Calculated properties

Crystal & Space group & System & Theory & Average outward relaxation of the first-neighbor shell around the defect [Å] & Maximum displacement of a host atom from its unrelaxed position [Å] \\
\hline
β-Ge3N4 & P63/m & neutral N vacancy (site 1 of 2), 28-atom cell & PBE & -0.101 & 0.102 \\
ZnCoSiO4 & Imma & V_Co^0 center, 28 atoms per supercell & PBEsol & 0.080 & 0.096 \\